Simulation summary

r²SCAN + T-matrix predicts that interstitial Ta in 3C-SiC (space group F-43m) (charge +3) (remark: not checked against measurements; the defect's scattering is probably a little low; a charged defect's resonance can depend on the cell's size) has a frequency of the lowest phonon-scattering resonance, sharp or broad, determined from scattering phase shifts of 2.9 THz.